Calculated properties

Task: estimate the r²SCAN result for Pb2Si [Imma].
Answer: DOS near EF (about ±0.2 eV) 0.480 states/eV per atom